First-principles data

In experiments on GeS (Pnma), the refractive index is 3.5 (single crystal, 298 K, zero-frequency limit, electronic part only). At the r2SCAN, of the electrons alone, at long wavelengths level, orthorhombic germanium(II) sulfide (Pnma) shows an optical refractive index of 3.060 and a refractive index anisotropy (Δn) of 0.127.
According to r2SCAN, of the electrons alone, at long wavelengths, calcium aluminum silicon nitride (Cc) has an optical refractive index of 2.097 and a refractive index anisotropy (Δn) of 0.044.
In experiments on ZrTiO4 (Pbcn), the refractive index is 2.2 (film, at 500 nm). At the r2SCAN, of the electrons alone, at long wavelengths level, ZrTiO4 (Pnc2) shows an optical refractive index of 2.333 and a refractive index anisotropy (Δn) of 0.185.
At the r2SCAN, of the electrons alone, at long wavelengths level, CsVN2 (Fd-3m) shows an optical refractive index of 3.600 and a refractive index anisotropy (Δn) of 0.000.